We ran PBEsol on rhombohedral ordered LiCd$_{0.5}$Zn$_{0.5}$F$_3$ (R3, rhombohedral) and found that its m$_e$* is 0.53 m_e.